Computed values

The (001) surface of RuAl12 (space group Im-3) (7.5 Å film) was studied in hybrid DFT (HSE06) (remark: doubtful: it includes the strain energy of another functional's geometry), where its surface energy equals 1.16 J/m2. Within hybrid DFT (HSE06), a (110) slab of Sn2Ag8Mg (space group C2/m, no. 12) (7.9-Å-thick slab) is found to have a density of states within about 0.2 eV of the Fermi level of 0.348 states/eV per atom. Ca3PBrCl2 (space group P4/mmm) was studied in LC-ωPBE, where its energy of mixing from Ca3PBr3 and Ca3PCl3 in the Pm-3m structure equals 4.189 meV/atom. Within MACE-MPA-0 (machine-learned potential), Ta substituting for Hf in Be17Hf2 (space group R-3m) (1 in 4) is found to have a substitution energy of 0.37 eV. A neutral O vacancy (V_O) in Ti8C5O3 (space group R-3m, no. 166) (32-atom simulation cell) was studied in DFT (PBEsol), where its density of states within about 0.4 eV of the Fermi level equals 0.342 states/eV per atom. Within HSE12s, In4N2PAs (space group P1, no. 1) is found to have a density of states within about 0.4 eV of the Fermi level of 0.093 states/eV per atom. A (100) slab of GaPdMg (space group Pnma, no. 62) (8.7-Å-thick slab) was studied in DFT-LDA, where its work function equals 3.59 eV. Within DFT (r2SCAN), a (100) slab of CuCoTi6 (space group I4/mmm, no. 139) (4.2-Å-thick slab) is found to have a mean distance to the nearest neighbour of 2.453 Å, a distance between the film's outermost nuclei of 2.276 Å and a shortest distance between two atoms of 2.272 Å. Ag at the Cu position (Ag_Cu) (5-fold site) in Cu2CaAs2 (space group Cmme, no. 67) (1 of 12 replaced) was studied in r2SCAN+rVV10, where its density of states within about 0.4 eV of the Fermi level equals 0.264 states/eV per atom. A film with its surfaces parallel to the (10-10) planes of SnAs (thickness ≈ 10 Å, P substituted for the outermost As) was studied in DFT (r2SCAN), where its calculated band gap equals 0.00 eV. Within DFT (PBEsol), a (110) slab of NiPdCo4 (space group Amm2, no. 38) (6.4-Å-thick slab) is found to have a density of states within about 0.2 eV of the Fermi level of 1.155 states/eV per atom, a spin polarisation near the Fermi level of -70.33 % and a largest spin moment on one atom of 1.921 μB. Sb at the S position (Sb_S) in WK2O3S (space group P-1, no. 2) (1 of 4 replaced) was studied in r2SCAN+D3(BJ), where its net spin moment of the cell equals 1 μB and its largest spin moment on one atom equals 0.339 μB. Ge at the C position (Ge_C) (site 1 of 3) in B4C (space group Cm, no. 8) (1 of 12 replaced) was studied in DFT (PBEsol) (remark: doubtful: the cell isn't fully relaxed), where its substitution energy equals 2.13 eV. Within DFT (PBEsol), Cu4Sr3BaO6 (space group P1, no. 1) (remark: doubtful: two programs disagree under PBEsol) is found to have a hole mass (harmonic mean over directions) of 3.588 m_e. Within MACE-MPA-0 (machine-learned potential), P at the Te position (P_Te) (next to 4 Ag and 2 Bi) in BiAg3Te4 (space group C2/m, no. 12) (1 of 12 replaced) is found to have a substitution energy of 1.04 eV. Within DFT-LDA, a (100) slab of Al5Ag4 (space group I4/mmm, no. 139) (12.8-Å-thick slab) is found to have a work function of 4.33 eV. MnBa2O3 (space group C2/c, no. 15) was studied in MACE-MPA-0 (machine-learned potential) (remark: not the ground state), where its bulk modulus equals 61 GPa. A neutral Si vacancy (next to 1 Ge, 1 Nb, 4 Si and 4 W) in NbWGe2Si2 (space group P4mm) (24-atom cell) was studied in MS-B86bl, where its density of states within about 0.4 eV of the Fermi level equals 0.382 states/eV per atom. In6Ga12As3Bi2Sb13 (space group P3) (far pair) was studied in PET-MAD-S 1.6 (machine-learned potential), where its interaction energy of the pair (negative for attraction) equals -0.034 eV. Within DFT (PBEsol), a (100) slab of Zn3Mg2SSe4 (space group Imm2, no. 44) (8.0-Å-thick slab) is found to have an ionization energy of 5.90 eV. W2NbS3Te2Se (space group Cm, no. 8) was studied in r2SCAN+D3(BJ), where its mean distance from Te to its 3 nearest neighbours equals 2.753 Å and its mean distance from Se to its 3 nearest neighbours equals 2.559 Å. Within DFT (PBEsol), Cl at the Te position (Cl_Te) (next to 1 Cd, 1 Pb and 4 Sn) in SnCdPb2Te4 (space group P4mm, no. 99) (1 of 16 replaced) is found to have a density of states within about 0.4 eV of the Fermi level of 0.141 states/eV per atom. Cs substituting for Ba (site 1 of 3) in Ba5Ta4O15 (space group P-3m1) (1 in 5) was studied in BLYP (remark: doubtful: the moment doesn't fit the electron count, so bands are partly filled on this k-mesh), where its net spin moment of the cell equals 0.570 μB and its largest spin moment on one atom equals 0.072 μB. CuRb5Sb2 (space group R-3m, no. 166) was studied in TASK, where its mean electron mass equals 0.29 m_e. Within DFT (PBEsol), TiCsTe2 (space group C2/c, no. 15) is found to have a volume of 39.7 Å³/atom. A (100) slab of SnTi5 (space group Cmmm, no. 65) (6.0-Å-thick slab) was studied in SOGGA, where its density of states within about 0.2 eV of the Fermi level equals 1.503 states/eV per atom. Within rVV10, a two-dimensional structure of TiZr2S4Se2 (space group Cm, no. 8) (1-layer-thick film) is found to have a mean distance to the nearest neighbour of 2.522 Å, a height between the outermost atoms of 3.108 Å, a lattice constant a of 3.669 Å and a lattice constant b of 9.700 Å. Cd at the Al position (Cd_Al) in purple plague (Al2Au) (space group Fm-3m, no. 225) (1 of 16 replaced) was studied in DFT (r2SCAN), where its density of states within about 0.4 eV of the Fermi level equals 0.292 states/eV per atom. A (110) slab of AlAu3Mn2 (space group P4mm, no. 99) (9.5-Å-thick slab) was studied in hybrid DFT (HSE06) (remark: doubtful: it includes the strain energy of another functional's geometry), where its surface energy equals 0.81 J/m2. A neutral Ta vacancy (V_Ta) (site 1 of 2) in TaSi2C3 (space group Cm, no. 8) (36 atoms per supercell, pure elements as reference) was studied in DFT (r2SCAN), where its defect formation energy equals 1.74 eV. Ti3Nb2Al2 (space group R-3m) was studied in DFT (PBEsol), where its lowest optical phonon at the zone centre (negative if imaginary) equals 117.0 cm⁻¹. Mg3HfNi4 (space group P4/mmm) was studied in DFT (r2SCAN), where its energy of formation equals -0.19 eV/atom.